crystal & symmetry & system & method & remark & result \\
\hline
wurtzite ZnO & No. 186 & Re$_{\mathrm{Zn}}$, charge +2, spin 3/2, about Cs symmetry, nucleus: Re with 5 O at 1.92 to 2.09 Å, part of the defect and with the most spin & DFT-HSE06 & - & ∫(ρ↑ − ρ↓) dV over the atom's Voronoi cell 2.245 electrons; PAW-sphere s spin population of the atom 0.039 electrons; site-projected net spin of p character (PAW sphere) 0.041 electrons; d contribution to the site's PAW-sphere spin magnetisation 2.187 electrons \\
amorphous In-Zn mixed oxide with a molar In-to-Zn ratio of 1:2 & - & O atom (neighbours Zn at 1.92 Å (which has 4 O), Zn at 1.94 Å (4 O), In at 2.09 Å (5 O), Zn at 2.10 Å (5 O)), sample 4, generated by quenching, no defect introduced, smeared by 1 eV, energy axis anchored to the peak position measured for ZnO & r2SCAN with a full core hole & such values missed their lab check; a learned potential made the glass & X-ray absorption onset E$_{onset}$ at the O K edge (0.25 Mb criterion) 532.21 eV; center of gravity of the O K-edge absorption from 528 to 548 eV 538.81 eV; oxygen K-edge absorption peak energy (1st of 2 peaks) 534.7 eV; O K-edge photoabsorption peak location (no. 2 of 2) 540.8 eV \\
La,Sc-codoped t-ZrO$_{2}$ (P42/nmc) with 3.12% La and 3.12% Sc on the cation sublattice and 1.56% of O sites vacant for charge compensation & - & fully relaxed, single Zr$_{30}$LaScO$_{63}$ SQS & r2SCAN+rVV10 & - & effective coordination number of La 7.7; mean bond length of lanthanum atoms 2.434 Å; effective coordination number of Zr 6.7; mean bond length of zirconium atoms 2.154 Å; effective coordination number of Sc 6.1; mean bond length of scandium atoms 2.142 Å \\
amorphous In-Ga mixed oxide with a molar In-to-Ga ratio of 1:2 & - & In atom (bonded to 6 O; to 7 O without the defect; 2.32 Å from the defect) at an O vacancy (charge 0; the missing O was bonded to 3 In and 1 Ga; nearest metals In at 1.7 Å, Ga at 2.1 Å, In at 2.3 Å, In at 2.4 Å and Ga at 3.0 Å) & DFT-r2SCAN & such values missed their lab check, which had only other elements; a learned potential made the glass & indium-115 quadrupolar coupling C_Q 122 MHz; quadrupole asymmetry parameter η 0.55 \\
rock-salt MgO & - & Pt hopping between interstitial positions, path: the lowest for long-range travel, charge +2 & DFT-HSE06 & not checked against measurements & barrier height for migration 0.99 eV; migration volume (positive if pressure raises the barrier) -1.0 Å^3; biaxial strain sensitivity of the activation energy for migration, (001) plane, tension positive, signed minimum over orientations -23 meV/%; highest slope of migration energy vs. tensile biaxial strain in the (001) plane among hop orientations 87 meV/%; min. dE_m/dε over orientations (uniaxial stress ∥ [110], tensile ε > 0) -24 meV/%; max. dE_m/dε over orientations (uniaxial stress ∥ [110], tensile ε > 0) 107 meV/% \\
hydroxylated bixbyite In$_{2}$O$_{3}$(111) with 3.4 bridging OH/nm² & - & reaction O-H* + Ga(NMe2)3 → O-Ga(NMe2)2* + HNMe2 (first ligand exchange), cell cross-section 1.78 nm² parallel to the surface & r2SCAN+rVV10 & not checked against measurements; includes a rearrangement after desorption; the path is probably at a poor site & desorption energy of the volatile product -0.17 eV \\
polar o-phase (Pca21) ZrO$_{2}$ (001) film with 6 layers of metal ions and vacuum on both sides & - & polarization along the c axis, 1×2 cell, 2 added OH⁻ ions on the positive face and 2 added H⁺ ions on the negative face, 1 Al_Zr with 1 F_O in the 53 Å² cell, dopants in the outer cation layer of the negative polar surface & one-shot HSE06 on r2SCAN+rVV10 orbitals and geometries & not checked against measurements; sensitive to the arrangement of H; the k-mesh can miss a band edge & ionization energy at the positive polar face 7.27 eV; E$_{vac}$ − E$_{VBM}$ at the negative polar surface 7.38 eV; EA (positive polar face) 2.22 eV; E$_{vac}$ − E$_{CBM}$ at the negative polar face 2.33 eV; computed electronic band gap (counting any surface states) 5.05 eV \\
melt-quenched amorphous InGaZnO$_{4}$ (quench rate 3 K/ps) & - & O atom (neighbours Zn at 1.97 Å (which has 4 O), In at 2.15 Å (5 O), In at 2.18 Å (3 O), Zn at 2.27 Å (5 O); 3.51 Å from the defect) at an O vacancy holding one H (charge -1; as H on metal; the missing O was bonded to 1 In, 1 Ga and 1 Zn; nearest metals Ga at 1.6 Å, In at 1.9 Å, Zn at 1.9 Å, Ga at 3.2 Å and In at 3.5 Å) & r2SCAN ΔSCF & not checked against measurements; a learned potential made the glass; metals trap two of the electrons, and in HSE06 such forms are almost never as stable as charge +1; includes a lasting rearrangement of the glass; without the cell's charged background, about 0.2 eV higher per unit of positive charge & O 1s chemical shift in binding energy, referenced to the average of all O sites in the defect-free film -0.53 eV \\
hydroxylated α-cristobalite SiO$_{2}$(101) (single silanols, 4.9 OH/nm²) & - & reaction O-SiH2(NHtBu)* + NH2 → O-SiH(NHtBu)* + NH3 (hydrogen abstraction by a radical; following O-H* + SiH2(NHtBu)2 → O-SiH2(NHtBu)* + tBuNH2; the grafted Si is bonded to one O of the surface), calculated in a cell of 1.63 square nanometers & transition-state theory on HSE06-D3(BJ)//r2SCAN+rVV10 & not checked against measurements; depends by tenths of an eV on whether the radical is hydrogen-bonded; depends on whether the radical takes a hydrogen bond & log10 of the gas-surface reaction rate per available site (s⁻¹) at a reactant partial pressure of 1 Torr and 100 °C 4.1; log10 of the gas-surface reaction rate per available site (s⁻¹) at a reactant partial pressure of 1 Torr and 200 °C 4.1; log10 of the gas-surface reaction rate per available site (s⁻¹) at a reactant partial pressure of 1 Torr and 300 °C 4.0; log10 of the gas-surface reaction rate per available site (s⁻¹) at a reactant partial pressure of 1 Torr and 400 °C 4.0; base-10 log of the elementary-step rate constant, in s⁻¹, from the adsorbed initial state at 100 °C 8.2; base-10 log of the elementary-step rate constant, in s⁻¹, from the adsorbed initial state at 200 °C 9.3 \\
a-GeO$_{2}$ & - & one HF molecule, min.-energy site, 1 cell, d(center–nearest atom) = 2.63 Å in pristine glass, min. contact d(H···O) = 1.72 Å & rev-vdW-DF2 on r2SCAN+rVV10 geometries & not checked against measurements; a learned potential made the glass & binding energy of the dissolved species in the host (free gas as zero, negative if bound) -0.65 eV \\
hexagonal GaN & - & F$_{\mathrm{N}}$–Zn$_{\mathrm{Ga}}$ pair, charge +1, Cs symmetry, atom: the defect's F, with 3 Ga and 1 Zn as neighbours & DFT-r2SCAN & - & on-site force constant along the stiffest axis (all other atoms fixed) 5.17 eV/Å²; self-force constant along the middle principal axis with the rest of the lattice frozen 4.51 eV/Å²; self-force constant along the softest principal axis with the rest of the lattice frozen 3.74 eV/Å² \\
aqueous cleavage of the Si-H bond of Si(OH)-H on an edge of a ten-atom cage cut from silicon and capped with H, as on a (100) face (a cluster model of silicon) by OH⁻ with N(CH3)4⁺ & - & 1 M pre-complexed etchant, +3 explicit H2O, associative route & ωB97M-V/C-PCM//B3LYP-D4 & this method missed its lab check; the change with temperature is unreliable & log10 of the reaction rate per bond in 1/s from the Eyring equation at 80 °C with the preassociated etchant complex at 1 M 5.4 \\
hydrogen at the Σ7 (111) twist boundary in face-centered cubic copper & - & preferred segregation site, areal solute density 1/1.16 nm⁻² & DFT-r2SCAN & - & nearest Cu neighbour distance from the H solute 1.85 Å; Bader charge of the H solute -0.28 e; V$_{Vor}$(H solute) 6.9 Å^3 \\
gas-phase protolysis PtH(CH3)(cod) + H2 → PtH2(cod) + CH4 & - & cod: 1,5-cyclooctadiene & PW6B95-D3(BJ)//ωB97X-D3(BJ) & the same calculation in ωB97M-V missed its lab check on transition metals' reaction enthalpies & enthalpy change from reactants to products at 298 K -58.9 kJ mol⁻¹ \\
monoclinic ZrO$_{2}$(-111) hydroxylated to 4.5 bridged OH groups/nm² & - & surface Zr atom (bonded to 6 O and H; 1.3 Å below the adsorbate-free surface's top heavy atom) beside the adsorbed product of the step O-H* + SiH2Cl2 → O-SiH2Cl* + HCl, surface coverage 0.75 nm⁻² & HSE06 ΔSCF on r2SCAN+rVV10 geometries & its lab check passed, but had no case like this; the product may have lower forms; less sure for a transition metal in a compound & Zr 3d5/2 binding energy shift relative to the substrate peak 0.13 eV \\
Ru_i in amorphous As$_{2}$Se$_{3}$ & - & charge state q = +3, electron chemical potential at midgap, average over the cells' most stable sites & DFT-r2SCAN & not checked against measurements; a learned potential made the glass; charge or spin leaves the guest in some cells; the guest binds to a flaw of the glass in some cells & solution energy referenced to bulk Ru 1.84 eV; solution energy relative to a free Ru atom -4.44 eV \\